Calculations on In₂₄CrAs₇Te₂₄ (space group No. 8) with r2SCAN+rVV10 yield a net moment of 0.0 μB per atom.
Calculations on CuCdF4 (space group I4/mcm) with r2SCAN+U yield a net moment of 0.0 μB per atom.
With DFT (r2SCAN), we obtain for Li8Te2O9 (space group P-1) a net moment of 0.0 μB per atom.
Calculations on Zr₄CoBi₂ (space group No. 140) with DFT (r2SCAN) yield a net moment of 0.0 μB per atom.
With DFT (r2SCAN), we obtain for Ga₇Ti(BF₄)₈ (space group No. 1) a net moment of 0.0 μB per atom.
Calculations on CsNbN₂ (space group No. 227) with DFT (r2SCAN) yield a net moment of 0.0 μB per atom.
With r2SCAN+rVV10, we obtain for ordered CdTe₀.₂Se₀.₈ (space group No. 156) a net moment of 0.0 μB per atom.
Calculations on As₃Se₂ (space group No. 166) with rev-vdW-DF2 yield a net moment of 0.0 μB per atom.
With DFT (r2SCAN), we obtain for La₃₂PN₃₁ (space group No. 221) a net moment of 0.0 μB per atom.
With DFT (r2SCAN), we obtain for Sr6P3N (space group P21/c) a net moment of 0.0 μB per atom.
Calculations on Cu₂HgSiSe₂S₂ (space group No. 5) with r2SCAN+rVV10 yield a net moment of 0.0 μB per atom.
With DFT (r2SCAN), we obtain for Ta₃AlN (space group No. 63) a net moment of 0.0 μB per atom.
Calculations on Mg₅Au₂ (space group No. 72) with DFT (r2SCAN) yield a net moment of 0.0 μB per atom.
With DFT (r2SCAN), we obtain for SrMg6Si2 (space group C2/m) a net moment of 0.0 μB per atom.
Calculations on SrPd₂Ga₅ (space group No. 71) with DFT (r2SCAN) yield a net moment of 0.0 μB per atom.
With DFT (PBEsol), we obtain for TiTa2Se4 (space group C2/m) (remark: the magnetic order is undecided) a net moment of 0.0 μB per atom.
Calculations on Rb3SiO3(NH2) (space group P-1) with DFT (r2SCAN) yield a net moment of 0.0 μB per atom.
With DFT (r2SCAN), we obtain for Sc₃TiO₆ (space group No. 148) (remark: the magnetic order is undecided) a net moment of 0.1 μB per atom.
Calculations on Sc₂MnFe₃ (space group No. 166) with DFT (r2SCAN) yield a net moment of 0.0 μB per atom.
Calculations on cubic diamond (carbon) with DFT (r2SCAN) yield a net moment of 0.0 μB per atom.
Calculations on orthorhombic scandium(III) molybdate with hybrid DFT (HSE06) yield a net moment of 0.0 μB per atom.
With r2SCAN+rVV10, we obtain for Zr₂CN (space group No. 166) a net moment of 0.0 μB per atom.
Calculations on tetragonal AGS with DFT (r2SCAN) yield a net moment of 0.0 μB per atom.
With hybrid DFT (HSE06), we obtain for Bi₄Cu₄W₇O₂₉(SeO₃) (space group No. 1) (remark: the magnetic order is undecided) a net moment of 0.0 μB per atom.